First-principles data

Ru5NbHf4 (P4/mmm) by r2SCAN -> Nb–Ru nearest-neighbor distance 2.76 Å, Hf–Ru nearest-neighbor distance 2.79 Å